{"compound": "zinc-blende ZnS(110), with one H2S for each top Zn, a third of them split into SH and H", "system": "surface S atom (bonded to H and 3 Zn; 2.2 Å below the surface's top heavy atom; one of 2 alike)", "method": "r2SCAN on r2SCAN+rVV10 geometries", "remark": "the surface is metastable, as it has a lower form", "net Bader charge of the sulfur atom in the ground state [e]": -0.51, "Q_Bader of S (final state, incl. core-hole charge) [e]": -0.38}
{"compound": "Ru(0001)-p(2×2)-O (θ = 1/4, hcp sites)", "system": "S atom (bonded to 2 C, and to Ru of the surface) of intact adsorbed thiophene, adsorption density 0.99 nm⁻²", "method": "r2SCAN on r2SCAN+rVV10 geometries", "remark": "partly dissociated, with a bond stretched by over 18%; a bond of the surface opens", "net Bader charge of the sulfur atom in the ground state [e]": -0.06, "Q_Bader of S (final state, incl. core-hole charge) [e]": -0.15, "Bader electrons gained by the adsorbate upon core-hole creation (overestimates the charge transfer)": 0.81}
{"compound": "OH-terminated α-cristobalite SiO2(101) bearing 4.9 single Si–OH groups per square nanometer", "system": "S atom (in Cl2HMoOS; bonded to H and Mo; accepting an H bond from O) of the adsorbed product of the step O-MoOCl3* + H2S → O-MoOCl2(SH)* + HCl (earlier: MoOCl4 binds at O-H and loses Cl as HCl), adsorption density 0.61 nm⁻²", "method": "r2SCAN on r2SCAN+rVV10 geometries", "remark": "the product may have lower forms", "net Bader charge of the sulfur atom in the ground state [e]": -0.32, "Q_Bader of S (final state, incl. core-hole charge) [e]": -0.24, "Bader electrons gained by the adsorbate upon core-hole creation (overestimates the charge transfer)": 0.16}
{"compound": "Mo(110) (clean surface)", "system": "S atom (in CH3OS; bonded to O and C, and to 2 Mo of the surface) of reacted MeSO3H (split into CH3OS (on Mo), O (on Mo) and OH (on Mo)), adsorption density 0.89 nm⁻²", "method": "r2SCAN on r2SCAN+rVV10 geometries", "remark": "other products may be lower", "net Bader charge of the sulfur atom in the ground state [e]": 0.38, "Q_Bader of S (final state, incl. core-hole charge) [e]": 0.06, "Bader electrons gained by the adsorbate upon core-hole creation (overestimates the charge transfer)": 0.87}